Calculated properties

crystal  symmetry  system  method  result
Ag2HgSiS4(001)  I-42m, No. 121  terminated by a half-occupied layer of Ag over 2 S, from the bulk band edges  r2SCAN  electron affinity 4.38 eV
Ba2BN2F  Pnma, No. 62  F antisite on the N site, Wyck. 4c, x/a = 0.31, y/b = 0.25, z/c = 0.74  HSE06  (2+/0) defect level above the top of the valence band 0.95 eV; (2+/0) defect level below the bottom of the conduction band 2.74 eV; acceptor ionization energy (0/-) 3.40 eV; (0/-) defect level below the bottom of the conduction band 0.29 eV